Formula	System	Theory	Remark	Result
M-phase (P21/c) Hf0.5Zr0.5O2 (110) film with 8 layers of metal ions and vacuum on both sides	clean slab, biaxial strain ε = -1.5%, Hf planes alternating with Zr planes	r2SCAN+rVV10	not checked against measurements; the k-mesh can miss a band edge	E_vac − E_VBM at the surface with the higher E_vac 5.91 eV; ionisation potential referenced to the lower of the two faces' vacuum levels 5.86 eV; electron affinity Eea of the termination with the higher vacuum energy 1.84 eV; electron affinity Eea of the termination with the lower vacuum energy 1.79 eV; computed bandgap (counting any surface states) 4.07 eV
unsupported 6-cation-layer (101) slab cleaved from ferroelectric o-HfO2 (Pca21)	c-axis polarization, 1×2 surface periodicity, positive face gaining and negative face losing 1 O²⁻ per 73 Å²	r2SCAN+rVV10	the same calculation in HSE06 missed its lab check; the k-mesh can miss a band edge	IE from the bulk valence band edge (P⁺ face) 7.02 eV; ionization energy from the bulk VBM at the negative polar surface 6.75 eV
unsupported 8-cation-layer (001) slab cleaved from ferroelectric o-ZrO2 (Pca21)	polar axis [001], clean surfaces, cell relaxed in plane, unrelaxed areas, surfaces named by the polarization before relaxation	r2SCAN+rVV10	not checked against measurements; the film left that phase as it relaxed, and what it became depends on the search; the k-mesh can miss a band edge	ionization potential (IP) on the positive-polarization side 7.71 eV; ionisation energy at the polarisation's negative face 7.71 eV; electron affinity (positive polarization face) 3.50 eV; electron affinity (EA) on the face with negative polarisation charge 3.50 eV; computed bandgap (counting any surface states) 4.21 eV